an IrO₂(110)/TiC(100) junction was studied in r2SCAN+rVV10, where its ideal work of separation (W_sep) equals 2.61 J/m^2, its minimum distance across the interface d_min equals 1.43 Å and its Φ(IrO₂) − Φ(TiC) equals 1.41 eV.
Within r2SCAN+rVV10 with HSE06 band edges, 1L-WS₂/1L-PtSeTe is found to have a conduction band offset (WS₂ relative to PtSeTe) of -0.0415 eV.
F-43m SiC(110) on R-3c Cr2O3(01-12) was studied in r2SCAN+rVV10, where its ideal work of separation (W_sep) equals 1.67 J/m^2, its minimum distance across the interface d_min equals 1.57 Å and its dipole potential step across the interface equals 1.58 eV.
Lu₃Si₅ on CdZnTe₂(001) was studied in r²SCAN, where its interfacial energy equals -0.149 J/m^2.
an Ag(100)/Sc₂Si₂O₇(110) junction, fit 3 was studied in r2SCAN+rVV10 (remark: this method failed a lab check: work of separation), where its ideal work of separation (W_sep) equals 0.588 J/m^2.
Fm-3m Cu(100) on R-3m B6P(10-11), fit 2 was studied in r2SCAN+rVV10, where its minimum distance across the interface d_min equals 2.13 Å and its dipole potential step across the interface equals -1.24 eV.
BiOCl(001) with a Sr₃P₂O₈(0001) overlayer was studied in r2SCAN+rVV10 with HSE06 band edges, where its valence band offset (Sr₃P₂O₈ relative to BiOCl) equals 2.59 eV and its conduction band offset (Sr₃P₂O₈ relative to BiOCl) equals 6.76 eV.
Within r2SCAN+rVV10 with HSE06 band edges, P63/m Si3N4(10-10) on Amm2 BaTiO3(010) is found to have a valence band offset (Si₃N₄ relative to BaTiO₃) of 1.26 eV and a conduction band offset (Si₃N₄ relative to BaTiO₃) of 3.53 eV.
Within r2SCAN+rVV10, an Au(100)/NaTlO₂(101̄4) junction is found to have a minimum distance across the interface d_min of 2.33 Å and a dipole potential step across the interface of 1.02 eV.
Within r2SCAN+rVV10 with HSE06 band edges, Mg₂GeO₄(111) with a MgGeP₂(100) overlayer is found to have a valence band offset (MgGeP₂ relative to Mg₂GeO₄) of 3.74 eV and a conduction band offset (MgGeP₂ relative to Mg₂GeO₄) of 0.573 eV.
Within r2SCAN+rVV10 with HSE06 band edges, the PtCoO₂(0001)/SiGe(110) interface, fit 2 (remark: this method failed a lab check: a barrier's change between two metals on one substrate) is found to have an n-type SBH of 0.489 eV and a p-type SBH of 0.519 eV.
Within r2SCAN+rVV10, a PtO₂(100)/MoO₃(100) junction is found to have an ideal work of separation (W_sep) of 0.336 J/m^2, a minimum distance across the interface d_min of 2.00 Å and a dipole potential step across the interface of 0.294 eV.